DFT results

formula & system & method & remark & Mo-C distance in the transition state (breaking bond) [Å] & magnitude of the transition state's imaginary frequency (rigid slab) [cm-1] & net Bader charge on the adsorbate in the transition state [e] & zero-point correction to the forward barrier [eV] \\
\hline
surface reaction Mo(C$_{6}$H$_{6}$)(CO)$_{3}$(ads) → Mo(C$_{6}$H$_{6}$)(CO)$_{2}$(ads) + CO(ads) on NH-covered Mo(110) (9.1 NH per nm²) & supercell area of 1.75 nm² & rev-vdW-DF2 & the barrier may be too high, as the path starts above the reactants' lowest state; counts from the reactant's rearranged layer; the top may be too high, as its layer is in a higher form than the reactant's & 2.86 & 36 & -2.54 & 0.01 \\